DFT results

[GFN1-xTB (tight binding)] WMo3S8 (space group No. 44), -1% biaxial strain in the (010) plane: harmonic average of the effective mass of holes over crystal directions = 1.231 m_e
[GLLB-SC] LiBiBr4, sheet (remark: doubtful): harmonic average of the effective mass of holes over crystal directions = 1.077 m_e
[r2SCAN+rVV10] ScAsSe2Te (space group R3m): harmonic average of the effective mass of holes over crystal directions = 0.408 m_e
[rev-vdW-DF2] SrSnF4 (space group No. 129): harmonic average of the effective mass of holes over crystal directions = 2.251 m_e
[r²SCAN] PbCdTe2 (space group No. 156) (remark: doubtful): harmonic average of the effective mass of holes over crystal directions = 0.486 m_e
[revTPSS] Sc2Cd3SnO8 (space group No. 8): harmonic average of the effective mass of holes over crystal directions = 3.415 m_e
[optB88-vdW] chromium(VI) oxide (space group No. 40), +3% uniaxial strain along [100], other dimensions held (remark: doubtful): harmonic average of the effective mass of holes over crystal directions = 2.225 m_e
[GGA-PBEsol] Li2La2Ti3O10 (space group I4/mmm), -0.75% biaxial strain in the (110) plane: harmonic average of the effective mass of holes over crystal directions = 1.427 m_e, E_strain = 1.156 meV atom⁻¹, mean in-plane stress (negative in compression) = -1.847 GPa
[LAK] KScHf2O6 (space group No. 25) (remark: doubtful): harmonic average of the effective mass of holes over crystal directions = 2.129 m_e
[GGA-PBE] GeSi3O8 (space group No. 12), -0.5% biaxial strain in the (001) plane: harmonic average of the effective mass of holes over crystal directions = 1.320 m_e
[revPBE+D3(BJ)] Zn5S3SeTe (space group C222): harmonic average of the effective mass of holes over crystal directions = 0.402 m_e
[PBEsol+D3] Ga5AlP2As4 (space group R3): harmonic average of the effective mass of holes over crystal directions = 0.184 m_e